Simulation summary

| Formula | Symmetry | Case | Theory | Remark | Result |
|---|---|---|---|---|---|
| rhombohedral LaYPS | R3m | neutral interstitial yttrium, 52-atom cell, from the pure elements | r2SCAN+SOC | doubtful: it includes the strain energy of another functional's geometry | defect formation enthalpy ΔH_f 4.94 eV |
| orthorhombic Sr2Rh4BiSb3 | C222 | tin on the antimony site (5-fold site), 1 in 9 | DFT (PBEsol) | - | a-axis lattice constant 6.425 Å; b lattice parameter 6.485 Å; cell parameter along the c axis 10.62 Å; average bond length at the dopant site (5 nearest neighbors) 2.658 Å; lattice volume change on a per-atom basis 0.179 % |
| trigonal Th2N2S | P-3m1 | (11-20) slab, 8.0 Å film | DFT (PBEsol) | - | electron affinity (EA) 2.16 eV |
| Ni8Cu | I4/mmm | (110) surface, 20.8 Å film | MEAM (force field) | - | surface energy σ 1.92 J m-2 |
| rhombohedral Ta5Nb2Co6 | R-3m | (10-11) slab, 12.6 Å film | HSE03 | - | work function 4.17 eV |
| monoclinic CsRbAuP | P21/m | barium on the rubidium site, 1 in 8 | r2SCAN meta-GGA | - | computed largest gap near E_F 0.885 eV; computed occupied-unoccupied gap 0.000 eV |
| monoclinic Ta4MoS3Se7 | Cm | chlorine on the sulfur site (site 1 of 3), 1 in 9 | MS1 | doubtful: it includes the strain energy of another functional's geometry | substitutional energy -0.45 eV |
| alpha-BaHfP2O8 | - | germanium on the phosphorus site, 1 in 6 | r2SCAN+D3(BJ) | - | substitutional energy 5.43 eV |
| BaGa2Si2 | Cmcm | (100) surface, 4.3 Å film | MACE-MPA-0 (machine-learned potential) | - | surface energy σ 0.60 J m-2 |
| hexagonal Mg2Ge3O8 | P63mc | copper on the magnesium site (4-fold site), 1 in 4 | r2SCAN meta-GGA | - | a-axis lattice constant 5.736 Å; cell parameter along the c axis 9.376 Å; average bond length at the dopant site (4 nearest neighbors) 1.961 Å; lattice volume change on a per-atom basis 0.158 % |
| monoclinic Ga3AlBAs5 | Cm | (010) slab, 3.9 Å film | r2SCAN meta-GGA | - | electron affinity (EA) 3.70 eV |
| orthorhombic Y2BiSbO8 | Cmmm | (010) slab, 3.6 Å film | mTASK | - | electron affinity (EA) 4.29 eV |
| monoclinic In7P2Sb5 | Cm | neutral indium-on-antimony antisite defect (site 4 of 5), 42-atom cell | r2SCAN meta-GGA | doubtful: the moment doesn't fit the electron count, so bands are partly filled on this k-mesh | total spin moment per cell 0.759 μB; maximum spin magnetic moment on a single atom 0.080 μB |
| HfZr5N6 | P-6m2 | Pb substituting for Zr (site 1 of 3), 1 in 20 | vdW-DF-C09 | - | mean density of states in a window of roughly ±0.4 eV centred on E_F 0.273 states/eV per atom |
| Ti2MoSeTe5 | Cm | - | HSE06 hybrid DFT | - | mean density of states in a window of roughly ±0.4 eV centred on E_F 0.496 states/eV per atom |
| ZrAu2Ga | - | (110) slab, about 9 Å thick, with Pd for the outermost Au | HSE06 hybrid DFT | - | computed E_gap 0.00 eV |